Simulation summary

Zr at the (11-23)[1-100] symmetric tilt grain boundary of hcp Ru, one solute per 0.83 nm² of GB, occupying the Ru site that is most compressed | DFT (r2SCAN) (remark: this method missed its lab check) | segregation energy from a substitutional site in bulk Ru (negative if bound): -0.04 eV